Computed values

## 4H-silicon carbide, Ga-F pair (Ga_Si–F_i), 4H polytype, charge -1, spin 1/2, on the hexagonal site of Si, about C1 symmetry, nucleus: Ga with 3 C at 1.93 to 2.00 Å and 1 F at 1.95 Å, part of the defect, 2.51 Å from the atom with the most spin
HSE results
remark: this charge is never the stable one; the isotropic part lacks core polarization
⁶⁹Ga A-tensor eigenvalue of least magnitude: -39.1 MHz
middle principal value of A(⁶⁹Ga) by magnitude: -87.7 MHz
principal value of A(⁶⁹Ga) with the greatest magnitude: -90.7 MHz